Calculated properties

dissociative electron ionisation of an isolated HfF2(NH2) molecule into HfF(NH2)⁺, atomic fluorine and 2 outgoing electrons | ωB97M-V//ωB97X-D3(BJ) (remark: not checked against measurements) | thermochemical threshold at 0 K: 13.64 eV
dissociative electron ionisation of an isolated SeO2(OH) molecule into SeO(OH)⁺, atomic oxygen and 2 outgoing electrons | B2GP-PLYP-D3(BJ)//ωB97X-D3(BJ) (remark: not checked against measurements) | thermochemical threshold at 0 K: 11.37 eV
YCl3⁻ + C2H4⁺ ion-pair channel of gas-phase YCl3(C2H4) under electron impact | B2GP-PLYP-D3(BJ)//ωB97X-D3(BJ) (remark: not checked against measurements) | thermochemical threshold at 0 K: 9.62 eV
electron-induced heterolytic cleavage WOCl4(AsH3) → WCl4(AsH3)⁺ + O⁻ in the gas phase | B2GP-PLYP-D3(BJ)//ωB97X-D3(BJ) (remark: not checked against measurements) | thermochemical threshold at 0 K: 12.33 eV
the gas-phase dissociative electron attachment e⁻ + PH2Me → PH2⁻ + CH3 | r²SCAN-D4//ωB97X-D3(BJ) (remark: not checked against measurements) | thermochemical threshold at 0 K: 1.62 eV
gas-phase dissociative electron attachment e⁻ + AsH2Et → AsH2 + C2H5⁻ | PBE0-D3(BJ)//ωB97X-D3(BJ) (remark: not checked against measurements) | thermochemical threshold at 0 K: 2.89 eV
the gas-phase dissociative electron attachment e⁻ + Rh(SiH3)(CO)4 → Rh(CO)4⁻ + SiH3 | PBE0-D3(BJ)//ωB97X-D3(BJ) (remark: not checked against measurements) | thermochemical threshold at 0 K: -0.11 eV
electron-induced heterolytic cleavage SnF3Br → SnF2Br⁺ + F⁻ in the gas phase | PBE0-D3(BJ)//ωB97X-D3(BJ) (remark: not checked against measurements) | thermochemical threshold at 0 K: 10.47 eV